Simulation summary

Compound; Symmetry; System; Functional; Remark; Result
methylated amorphous SiO₂ as a model for SiOCH, with 2.8 Si–CH₃ nm⁻² and 1.4 OH nm⁻²; -; "reaction [CO2]H* + RuO4 → [CO2]ORuO2(OH)* at a full inhibitor layer of HCOOH (bound by HCOOH + OH* → CHO2* + H2O; 1.4 per nm²), 1.45 nm² cell"; ωB97M-V//r2SCAN+rVV10; "not checked against measurements; one patch of a glass that a learned potential made; the slab may have a lower form"; "ETS relative to the separated reactants 0.65 eV; activation barrier from the adsorbed state 1.19 eV; ΔE_rxn (separated reactants → adsorbed products) -3.19 eV"
dissociation of adsorbed C₂H₄ into 2 adsorbed CH₂ on Ir(211); -; -; harmonic transition-state theory on r2SCAN+rVV10//rev-vdW-DF2; the same calculation in rev-vdW-DF2 missed its lab check on barriers; "200 °C forward rate constant, log10(k/s⁻¹) 2.5; 300 °C forward rate constant, log10(k/s⁻¹) 4.4; 400 °C forward rate constant, log10(k/s⁻¹) 5.7; log10 of the backward rate constant in site⁻¹ s⁻¹ at 300 °C and unit coverages 1.1; base-10 logarithm of the reactive sticking coefficient at 300 °C 0.0"
loss of one H atom from adsorbed HCO to the Mo(111) surface, leaving CO* and H*; -; -; harmonic transition-state theory on optB88-vdW//rev-vdW-DF2; the same calculation in rev-vdW-DF2 missed its lab check on barriers; "200 °C forward rate constant, log10(k/s⁻¹) 12.4; 300 °C forward rate constant, log10(k/s⁻¹) 12.5; 400 °C forward rate constant, log10(k/s⁻¹) 12.6; log10 of the backward rate constant in site⁻¹ s⁻¹ at 300 °C and unit coverages 6.5"
loss of one H atom from adsorbed RhH(CO) to the Rh(111) surface, leaving Rh(CO)* and H*; -; -; rev-vdW-DF2; -; "Rh–H distance in the transition state, breaking bond 1.81 Å; ν‡ (magnitude of the imaginary frequency, fixed slab) 360 cm^-1; Q_ads^TS (Bader, net) -0.21 e; ΔZPE‡ (forward) -0.05 eV"
reaction cyclo[C(CH2CH3)(SiCl)CHCHCHCH]* → cyclo[C(CH2CH3)(Si)CHCHCHCH]* + Cl* on Ni/Si-terminated NiSi(010) (axes b < a < c); -; -; rev-vdW-DF2; not checked against measurements; ΔE_rxn (species adsorbed separately) -0.03 eV
antiferrodistortive SrTiO₃; -; vacancy–H defect pair (V(Sr)–Hᵢ), charge -1, atom: O with 1 H at 0.97 Å, 2 Ti at 2.11 Å and 2 Sr at 2.78 to 2.80 Å, 1.0 Å from the defect; PBEsol ΔSCF on r2SCAN geometries; such values missed their lab check; "O 1s XPS chemical shift vs. the equivalent site in the defect-free crystal 1.90 eV; O 1s XPS chemical shift vs. the mean of all oxygen sites in the defect-free crystal 1.89 eV"
Si at the Rh(111)/TaN(0001) coincidence interface with N-terminated WC-type TaN; -; one solute atom per 1.00 nm², matched at 16:13 surface cells, rotated by 13.9°, TaN strained by 1.5% and 1.5%; DFT (PBEsol); "not checked against measurements; an idealized interface, with no sites tried inside the TaN"; min E_seg vs. substitutional solute in bulk Rh (E_seg < 0: segregation favored) -0.39 eV
sapphire (Al₂O₃); -; As substituting for Al (As(Al)), charge +1, spin 1/2, about C3 symmetry, nucleus: O with 3 Al at 1.89 to 2.02 Å and 1 As at 2.00 Å, 2.0 Å from the atom with the most spin, mean of 3 alike; r2SCAN on HSE06 geometries; "this charge is never the stable one; in a test radical the isotropic part was over 25% off the all-electron value"; "isotropic ¹⁷O HFCC -48.0 MHz; uniaxial hyperfine constant b of the oxygen-17 nucleus (A∥ = a + 2b) -14.0 MHz"
non-crystalline Si₃N₄ with 4.3 surface NH₂ and 4.3 surface NH per square nanometer; -; "reaction [C5H7O2]* + RuCpEt(CO)2 → [C5H7O2]Ru(C5H5)Et(CO)* + CO (RuCpEt(CO)2 = dicarbonyl(cyclopentadienyl)(ethyl)ruthenium) at a full inhibitor layer of acetylacetone (enol) (bound by Hacac + NH2* → C5H7O2* + NH3; 3.4 per nm²), less one molecule per cell,, 1.16 nm² cell"; rev-vdW-DF2//r2SCAN+rVV10; "not checked against measurements; an unconfirmed saddle; its edge-sharing tetrahedra may be unusually reactive; one patch of a glass that a learned potential made; the slab has a lower form"; "ETS relative to the separated reactants 1.58 eV; activation barrier from the adsorbed state 2.36 eV"
the reaction CH3C(CH3)NCCH* → CH3C(CH3)N* + CHC* on Co/Si-terminated CoSi(100); -; -; harmonic transition-state theory on optB88-vdW//rev-vdW-DF2; "the same calculation in rev-vdW-DF2 missed its lab check on barriers; the barrier may be too low, as DFT didn't follow the whole path"; "200 °C forward rate constant, log10(k/s⁻¹) 4.8; 300 °C forward rate constant, log10(k/s⁻¹) 6.2; 400 °C forward rate constant, log10(k/s⁻¹) 7.1; log10 of the backward rate constant in site⁻¹ s⁻¹ at 300 °C and unit coverages 1.3; base-10 logarithm of the reactive sticking coefficient at 300 °C 0.0"
gaseous IrO2Br2; -; name: dibromodioxoiridium; PBE0-D3(BJ)//ωB97X-D3(BJ); "not checked against measurements; the double hybrid and the other functionals disagree"; ionization energy without geometry relaxation 9.66 eV
otherwise H-covered 4H-SiC(000-1) with bilayer steps; -; "reaction SiH3* → SiH2* + H* (decomposition of an adsorbed fragment; the group's H moves to a surface Si atom that is two bonds from its site) at two neighbouring atoms of a step's edge (Si-SiH3 and bare Si), 2.62 nm² cell"; ωB97M-V//r2SCAN+rVV10; r2SCAN+rVV10 missed its lab check on barriers; "activation energy Ea 0.65 eV; reverse barrier 0.80 eV"
wurtzite AlN; P63mc; vacancy of Al next to a vacancy of N, charge -1, spin 1/2, about Cs symmetry, nucleus: N with 4 Al at 1.84 to 1.93 Å, 3.13 Å from the atom with the most spin, mean of 2 alike; DD-PBE0 on HSE06 geometries; -; "isotropic part of the nitrogen-14 hyperfine tensor 6.12 MHz; nitrogen-14 anisotropic hyperfine parameter (A∥ − a)/2 1.56 MHz; ¹⁴N nuclear quadrupole coupling constant 0.45 MHz; Voronoi spin population of the atom 0.030 electrons"
WOCl₄ adsorbed on the W (110) facet; -; -; optB88-vdW//rev-vdW-DF2; "the same calculation in rev-vdW-DF2 missed its lab check on binding energies; some starts fell apart, so it may be short-lived"; "harmonic ΔG_ads at 200 °C, 10 Pa -3.24 eV; harmonic ΔG_ads at 300 °C, 10 Pa -2.96 eV; harmonic ΔG_ads at 400 °C, 10 Pa -2.69 eV"
c-Si; -; N–vacancy defect pair (N(Si)–V(Si)), charge 0, Cs symmetry, atom: the defect's N, with 3 Si as neighbours; r2SCAN meta-GGA; -; "highest single-atom vibrational wavenumber with all other atoms frozen 610 cm^-1; Einstein wavenumber along the intermediate principal axis (all other atoms fixed) 607 cm^-1; lowest principal Einstein frequency of the atom with the rest of the lattice held fixed 340 cm^-1"
wurtzite-structure AlN with 29.2% of its cation sites occupied by Sc; -; stress-free, one quasi-random Al34Sc14N48 cell; HSE06 hybrid DFT; -; "static relative permittivity εr normal to c at constant strain 9.06; ε33^S (static) 12.17"